Simulation summary

1. W2MoReSe8 in Pmm2, #25, Cl-on-Se substitution (ClSe) (site 1 of 4), substitution level 1/16: r2SCAN+D3(BJ) substitution energy 0.94 eV
2. SiGe in Ama2, (100) surface, 7.8 Å film, hydrogen-capped: LDA calculated band gap 1.07 eV [observed: Si0.5Ge0.5 (alloy, amorphous): optical gap = 1.43 eV (film, hydrogenated a-Si,Ge:H, about 50 at.% Ge, magnetron sputtered, Tauc plot)]
3. GeS (germanium monosulfide), As-on-S substitution (AsS) in a sheet, substitution level 1/16: HSE06 (remark: doubtful) net spin moment of the cell 1 μB
4. PtNiCuAl3 in P4mm, (110) surface, 6.3 Å film: r²SCAN mean distance to the nearest neighbour 2.510 Å, distance between the film's outermost nuclei 4.498 Å, shortest distance between two atoms 2.392 Å